Simulation summary

NbSi in Pnma | OFR2 (remark: doubtful: it includes the strain energy of another functional's geometry) | formation energy per atom: -0.5 eV atom⁻¹
Mo2SSe2Te in P3m1, on the lattice of Sn2SSe2Te | r2SCAN | average DOS within approximately ±0.2 eV of the Fermi level: 0.542 states/eV per atom | spin polarization near EF: 95.70 % | largest local magnetic moment (spin contribution): 2.129 Bohr magnetons
ordered CaTe₀.₆S₀.₂Se₀.₂ in No. 8 | PBEsol | harmonic average of the effective mass of holes over crystal directions: 0.339 m_e | VRH shear modulus G: 29.40 GPa | Hill-averaged Young's modulus: 72.52 GPa | Voigt-Reuss-Hill Poisson ratio ν_VRH: 0.233 | polycrystalline longitudinal sound velocity: 4.539 km s⁻¹
Ru₃Zn₂Si in No. 65 | HSE06 | bulk modulus K: 218 GPa
Lu₃InC₂F₄ in No. 8 | HSE06 | computed E_gap: 2.3 eV
CaZn3W4O16 in P2 | LDA | computed E_gap: 3.0 eV
Al2CO in I-42d | rMS-RPBEl | atomic volume: 11 Å3/atom
TaWRu₃Co₃ in No. 99 | TM | formation energy per atom: -0.1 eV atom⁻¹
PdAg₂F₆ in No. 162 | HSE06 | computed E_gap: 2.2 eV
HfRu2As2 in I4/mmm, on the lattice of HfRu2P2 | PET-MAD-S 1.6 (machine-learned potential) | lowest zone-centre optic mode frequency (negative when imaginary): 101.0 1/cm
ordered Ga₀.₂₅Al₀.₇₅P₀.₇₅Sb₀.₂₅ in No. 8, -2% uniaxial strain parallel to [010] | r2SCAN | atomic volume: 22 Å3/atom
La₄Mg₃Ga in No. 166, at p = 1 GPa | BEEF-vdW | atomic volume: 29 Å3/atom
Pb₃Ge₂Si in No. 156, fixed Sn₃Ge₂Si cell | PBEsol | computed E_gap: 0.0 eV
ordered ScAl₀.₅In₀.₅ in No. 225 | MS2 | average DOS within approximately ±0.2 eV of the Fermi level: 0.477 states/eV per atom | Fermi-surface average of vF: 2.991 10⁵ m/s
La₂PtGe in No. 38 | HSE06 | atomic volume: 26 Å3/atom
Ti2Pb in Cmcm | MACE-MPA-0 (machine-learned potential) | atomic volume: 19 Å3/atom